BeHgS2 (space group I-42d) by r2SCAN+rVV10 → theoretical density 5.98 g cm⁻³, ΔE vs. competing phases 41 meV/atom, crystal binding energy relative to isolated atoms 3.38 eV atom⁻¹
SrSnO2 (space group Pmmn) by r2SCAN+rVV10 → theoretical density 4.82 g cm⁻³, ΔE vs. competing phases 187 meV/atom, crystal binding energy relative to isolated atoms 4.97 eV atom⁻¹
Tb2O2Se (space group P-3m1) by r2SCAN+rVV10 → theoretical density 8.22 g cm⁻³, ΔE vs. competing phases -113 meV/atom
Y5N4 (space group P-3m1) by DFT (r2SCAN) → theoretical density 5.50 g cm⁻³, ΔE vs. competing phases 21 meV/atom, crystal binding energy relative to isolated atoms 6.14 eV atom⁻¹, density of states at the Fermi energy 0.21 per eV per atom
SmPrS3 (space group Pnma) by r2SCAN+rVV10 → theoretical density 5.49 g cm⁻³, ΔE vs. competing phases -10 meV/atom
Cd4CaO5 (space group P-6m2) by DFT (r2SCAN) → theoretical density 6.11 g cm⁻³, ΔE vs. competing phases 64 meV/atom, crystal binding energy relative to isolated atoms 3.64 eV atom⁻¹
Be2CaN2 (space group I4/mcm) by DFT (r2SCAN) → theoretical density 2.73 g cm⁻³, ΔE vs. competing phases -92 meV/atom, crystal binding energy relative to isolated atoms 5.13 eV atom⁻¹
Mg6Rh5 (space group I4/mmm) by DFT (r2SCAN) → theoretical density 6.51 g cm⁻³, ΔE vs. competing phases 2 meV/atom, crystal binding energy relative to isolated atoms 3.86 eV atom⁻¹, density of states at the Fermi energy 0.41 per eV per atom
β-BiFeO3 (space group Pnma) by DFT (r2SCAN) → theoretical density 8.70 g cm⁻³, ΔE vs. competing phases 31 meV/atom, crystal binding energy relative to isolated atoms 4.55 eV atom⁻¹; vs observed: BiFeO3 (R3c): density = 8.38 g/cm³ (bulk)
In4GeS4 (space group Pa-3) by DFT (r2SCAN) → theoretical density 4.71 g cm⁻³, ΔE vs. competing phases -16 meV/atom, crystal binding energy relative to isolated atoms 3.45 eV atom⁻¹
ZrIn2Se3 (space group P2_1/m) by r2SCAN+rVV10 → theoretical density 5.68 g cm⁻³, ΔE vs. competing phases 38 meV/atom, crystal binding energy relative to isolated atoms 4.18 eV atom⁻¹
CaSrGe (space group Pnma) by DFT (r2SCAN) → theoretical density 3.64 g cm⁻³, ΔE vs. competing phases -32 meV/atom, crystal binding energy relative to isolated atoms 3.32 eV atom⁻¹
Nb7Fe6 (space group R-3m) by DFT (r2SCAN) → theoretical density 8.37 g cm⁻³, ΔE vs. competing phases 10 meV/atom, crystal binding energy relative to isolated atoms 5.63 eV atom⁻¹, density of states at the Fermi energy 0.72 per eV per atom
Al4CoFe (space group P4/mmm) by DFT (r2SCAN) → theoretical density 4.86 g cm⁻³, ΔE vs. competing phases 10 meV/atom, crystal binding energy relative to isolated atoms 4.29 eV atom⁻¹, density of states at the Fermi energy 0.11 per eV per atom
Ga3Ta5B (space group P6_3/mcm) by DFT (r2SCAN) → theoretical density 13.59 g cm⁻³, ΔE vs. competing phases -28 meV/atom, crystal binding energy relative to isolated atoms 6.55 eV atom⁻¹, density of states at the Fermi energy 0.24 per eV per atom
SrRuO3 (space group Pnma) by DFT (r2SCAN) → theoretical density 6.48 g cm⁻³, ΔE vs. competing phases -19 meV/atom, crystal binding energy relative to isolated atoms 5.37 eV atom⁻¹, density of states at the Fermi energy 0.24 per eV per atom; vs observed: density = 6.484 g/cm³ (orthorhombic)